Tl2CdAs2Te5 (R3m) by HSE06 with spin-orbit coupling -> share of the conduction edge's spins on one axis in HSE06 50 %, spin splitting at the conduction edge in HSE06 19 meV, band gap with spin-orbit coupling in HSE06 0.36 eV, spin splitting at the valence edge in HSE06 97 meV, Rashba coefficient of the conduction edge in HSE06 0.96 eV Å, overall share of the conduction edge's spins on one axis in HSE06 50 %